Computed values

FeIr₃Ga₂(101) in P4/mmm, No. 123, 8.5-Å-thick slab | DFT (PBEsol) | density of states within about 0.2 eV of the Fermi energy 0.658 states/eV per atom | spin polarization around the Fermi energy -25.37 % | maximum local spin moment 3.103 Bohr magnetons
YAgAl₄Ge₂(112̄0) in R3̄m, No. 166, 6.3-Å-thick slab | DFT (r2SCAN) | density of states within about 0.2 eV of the Fermi energy 0.234 states/eV per atom
Ti₃MoC₄(112̄0) in R3̄m, No. 166, 6.1-Å-thick slab | DFT (r2SCAN) | density of states within about 0.2 eV of the Fermi energy 0.416 states/eV per atom
Pt₄NiCu₄(001) in I4/mmm, No. 139, 5.5-Å-thick slab | DFT (PBEsol) | density of states within about 0.2 eV of the Fermi energy 1.227 states/eV per atom | spin polarization around the Fermi energy -10.03 % | maximum local spin moment 0.975 Bohr magnetons